Task: estimate the GW (G0W0@PBE) result for LaAl3O6 (space group R3).
Answer: computed direct band gap 6.592 eV

Q: What does DFT (PBEsol) give for HfO3Zn (space group R3c)?
A: The computed direct band gap is 3.536 eV.

Task: estimate the r2SCAN+D3(BJ) result for cinnabar-type HgSe (space group P3221).
Answer: computed direct band gap 1.090 eV
As measured, HgSe (F-43m) has a band gap of 0.0 eV (zero-gap material).

Task: estimate the TPSS result for O3PbZr (space group P4mm) (cell parameters taken from PbTiO3).
Answer: computed direct band gap 2.534 eV